gaseous Mn(OH)(hfac)⁺ (quintet, cation of: (hexafluoroacetylacetonato)(hydroxo)manganese) was studied in ωB97X-D3(BJ), where its shortest distance from the central manganese atom to a ligand oxygen atom equals 1.711 Å, its longest center-to-ligand Mn–O distance equals 1.861 Å, its θ$_{min}$(O–Mn–O) equals 93 degrees and its largest ∠O–Mn–O equals 155 degrees.